Calculated properties

Y5SnTe4 [I4/m], H_i^{0}, 30-atom cell, from the pure elements
functional: MS-B86bl
remark: doubtful: it includes the strain energy of another functional's geometry
defect formation energy: 0.32 eV

Ti6CuAl [P-6m2], v_Ti^{0} (site 2 of 2), 24-atom cell
functional: DFT-r2SCAN
density of states within about 0.4 eV of the Fermi level: 1.222 states/eV per atom